Computed values

SevenNet-0 (machine-learned potential) gives I substituting for Se (next to 3 Cd and 1 Zn) in Cd3ZnSe2Te2 (Pm) (1 in 8) an energy of substitution of 0.13 eV.
HSE gives the Ag_Rh defect (next to 8 Rh and 4 V) in tetragonal V-Rh-Ga compound VRh6Ga (P4/mmm, No. 123) (1 out of 24) (remark: doubtful: it includes the strain energy of another functional's geometry) an energy of substitution of 1.59 eV.